{"formula": "BaCd(SeO3)2", "sg": "Pnma", "xc": "G0W0@r²SCAN", "calculated fundamental band gap from G₀W₀ [eV]": 5.73}
{"formula": "hexagonal elpasolite Cs2NaGaF6", "xc": "G0W0@r²SCAN", "calculated fundamental band gap from G₀W₀ [eV]": 11.10}
{"formula": "Ba5Nb3O12F", "sg": "P63/m", "xc": "G0W0@r²SCAN", "calculated fundamental band gap from G₀W₀ [eV]": 6.76}
{"formula": "Zn2SnO4", "sg": "R-3", "xc": "G0W0@r²SCAN", "calculated fundamental band gap from G₀W₀ [eV]": 3.44}
{"formula": "orthorhombic LaInO3", "sg": "Pnma", "xc": "G0W0@r²SCAN", "calculated fundamental band gap from G₀W₀ [eV]": 4.77}
{"formula": "GaSiO3", "sg": "P43212", "xc": "G0W0@r²SCAN", "calculated fundamental band gap from G₀W₀ [eV]": 5.95}
{"formula": "monoclinic Sc2Ti2O7", "sg": "C2/m, no. 12", "xc": "G0W0@r²SCAN", "calculated fundamental band gap from G₀W₀ [eV]": 5.99}
{"formula": "monoclinic Bi2AsS2", "sg": "C2/m, no. 12", "xc": "G0W0@r²SCAN", "calculated fundamental band gap from G₀W₀ [eV]": 0.76}